Calculated properties

m-HfO<sub>2</sub>, tungsten–lanthanum complex (W<sub>Hf</sub>–La<sub>Hf</sub>), charge 0, spin 1/2, about C1 symmetry, nucleus: Hf with 7 O at 2.04 to 2.22 Å, 3.38 Å from the atom with the most spin | r2SCAN on HSE06 geometries (remark: hardly checked against measurements for such a metal; the isotropic part lacks core polarization) | ¹⁷⁷Hf isotropic hyperfine parameter a<sub>iso</sub> 25.5 MHz | ¹⁷⁷Hf anisotropic hyperfine parameter b (A∥ = a + 2b) 0.71 MHz
HfO<sub>4</sub>Zr (Pc), titanium–scandium complex (Ti<sub>Hf</sub>–Sc<sub>Hf</sub>), polar orthorhombic phase, Hf and Zr in alternate (001) planes, charge 0, spin 1/2, about C1 symmetry, nucleus: Hf with 7 O at 2.02 to 2.41 Å, 4.68 Å from the atom with the most spin | HSE06 hybrid DFT (remark: hardly checked against measurements for such a metal; a lower, rearranged state exists; the isotropic part lacks core polarization) | ¹⁷⁷Hf isotropic hyperfine parameter a<sub>iso</sub> 0.48 MHz | ¹⁷⁷Hf anisotropic hyperfine parameter b (A∥ = a + 2b) 0.90 MHz